At the harmonic transition-state theory on r²SCAN+rVV10//rev-vdW-DF2 level, the reaction Ru(dmpd)2* → Ru(dmpd)* + dmpd* on Ru(0001) precovered with 0.6 dmpd per nm² (1.59 nm² cell, dmpd: 2,4-dimethylpentadienyl) (remark: the same calculation in rev-vdW-DF2 missed its lab check on clean surfaces' barriers; the path may rise further; any barrier to entering the layer is left out; only an estimate, as no saddle converged; may be too fast, as any rise to the separated fragments isn't counted) shows a log10 of the reaction probability per collision from the gas (300 °C, if the layer doesn't block it) of 0.0.